Task: estimate the RPBE//r²SCAN+rVV10 result for the reaction Ti* + 2 Zn(CH3)2(g) → [2 Zn in Ti's place]* + Ti(CH3)4(g) at a top Ti atom (originally bonded to 5 O) on bare rutile TiO2(110) (1.15 nm² cell) (remark: not checked against measurements; sensitive to the slab's thickness).
Answer: energy change of the conversion reaction 4.81 eV

Task: estimate the HSE06-D3(BJ)//r²SCAN+rVV10 result for the reaction La* + HfCl4(g) → [1 Hf in La's place, with 1 Cl adsorbed]* + LaCl3(g) at a top La atom (originally bonded to 6 O) on pristine (0001) facet of h-La₂O₃ (1.20 nm² surface cell) (remark: not checked against measurements).
Answer: energy change of the conversion reaction -0.71 eV

Q: What does HSE06-D3(BJ)//r²SCAN+rVV10 give for the reaction Si* + 2 Zn(CH3)2(g) → [2 Zn in Si's place]* + Si(CH3)4(g) at a top Si atom (originally bonded to 4 O) on amorphous SiO₂ (1.4 free OH per nm²) (1.45 nm² surface cell) (remark: not checked against measurements; another Si also takes a fifth neighbour, which the equation doesn't show; one patch of a glass that a learned potential made; the site is in a strained three-membered ring; the surface is metastable, as it has a lower form)?
A: The energy change of the conversion reaction is -0.31 eV.

Task: estimate the ωB97M-V//r²SCAN+rVV10 result for the reaction Mn* + WF6(g) → [1 W in Mn's place, with 4 F adsorbed]* + MnF2(g) at a top Mn atom (originally bonded to 5 O) on bare MnO(100) (1.35 nm² cell) (remark: not checked against measurements; the new atom lies far from the old one's site).
Answer: energy change of the conversion reaction -0.94 eV

Q: What does rev-vdW-DF2//r²SCAN+rVV10 give for the reaction Sc* + Ga(CH3)3(g) → [1 Ga in Sc's place]* + Sc(CH3)3(g) at a top Sc atom (originally bonded to 5 O) on clean Sc₂O₃(111) surface of the bixbyite phase (1.67 nm² surface cell) (remark: not checked against measurements)?
A: The energy change of the conversion reaction is 5.26 eV.

Q: What does rev-vdW-DF2//r²SCAN+rVV10 give for the reaction Ni* + ZrCl4(g) → [1 Zr in Ni's place, with 2 Cl adsorbed]* + NiCl2(g) at a top Ni atom (originally bonded to 5 O) on bare NiO(100) surface (1.38 nm² surface cell) (remark: not checked against measurements)?
A: The energy change of the conversion reaction is -1.62 eV.

Q: What does RPBE//r²SCAN+rVV10 give for the reaction Y* + SnCl4(g) → [1 Sn in Y's place, with 1 Cl adsorbed]* + YCl3(g) at a top Y atom (originally bonded to 5 O) on bare bixbyite Y2O3(111) (1.94 nm² cell) (remark: not checked against measurements)?
A: The energy change of the conversion reaction is -0.34 eV.